We ran rVV10 on boron monoselenide (BSe) in R3m, No. 160 and found that its formation enthalpy is -0.11 eV/atom.
When Mg2Co2Si in P4/mbm is calculated with DFT-LDA, the D(E) averaged from about 0.4 eV below to about 0.4 eV above E_F is 0.596 states/eV per atom.
We ran r2SCAN meta-GGA on Mg4YCu2 in R-3m, No. 166 and found that its lattice constant a is 4.832 angstrom and its length of lattice vector c is 20.49 angstrom.
When Pt4Zn3Ga in I4/mmm, No. 139 is calculated with PET-OMat-S (machine-learned potential), the bulk elastic modulus is 174 GPa.